compound & space group & case & functional & remark & result \\
\hline
NiCo2Se6 & C2/m & - & r2SCAN+rVV10 & - & layer work function 5.67 eV; layer thickness between outermost nuclei 2.73 Å; layer spacing in the crystal 5.23 Å; shortest contact between layers 2.97 Å \\
monoclinic ordered AgAlTe₀.₅Se₁.₅ & C2 & point defect F_Se, Wyckoff 4c, x = 0.25, y = 0.27, z = 0.71 & HSE & - & transition level above valence band (+1/-1) 1.60 eV; transition level below conduction band (+1/-1) 0.59 eV \\
fluorite-type PtSn₂ & Fm3̄m & dilute Al dopant & r²SCAN & it replaces Sn; with a chemical potential of -0.07 eV for the replaced atom & heat of solution from its element -0.85 eV \\
CaMg(AsO4)F & C2/c & Si on As's site, in the growth that favours it most & r2SCAN with HSE06 band edges & further charges may be stable & formation energy with Fermi level at valence band top (charge 0) 1.88 eV; formation energy with Fermi level at valence band top (charge -1) 3.44 eV \\